{"formula": "5-layer stack of H-MoTe2 in AbA CaC BcB CaC AbA stacking", "case": "registry given bottom first, anions in caps", "xc": "rev-vdW-DF2 with spin-orbit coupling", "remark": "not checked against measurements", "conduction band minimum relative to the vacuum above (at 0.63 of the way from Γ to K) [eV]": -4.222, "share of the conduction band minimum on layer 1 from the bottom [%]": 6, "share of the conduction band minimum on layer 2 from the bottom [%]": 23, "share of the conduction band minimum on layer 3 from the bottom [%]": 43, "share of the conduction band minimum on layer 4 from the bottom [%]": 23, "share of the conduction band minimum on layer 5 from the bottom [%]": 6}